Calculated properties

When YSc₂InN₄ (space group I4̄m2) (uniaxial [110] strain of -1.6%) is calculated with PET-OMat-S (machine-learned potential), the energy relative to the unstrained cell is 2.918 meV/atom and the uniaxial stress, positive in tension is -4.661 GPa.
We ran r2SCAN+D3(BJ)-ATM on K₅CuSb₂ (space group R3̄m) and found that its mean electron mass is 0.22 m_e.
We ran GFN1-xTB (tight binding) on ordered Sn₀.₅Si₁.₅GeC (space group Cm) (biaxially strained by -1% in the (001) plane) and found that its volume is 16.8 Å³/atom.
When Ga₇PSb₆ (space group R3m) is calculated with PET-OMat-S (machine-learned potential), the lowest optical phonon at the zone centre (negative if imaginary) is 26.29 cm⁻¹.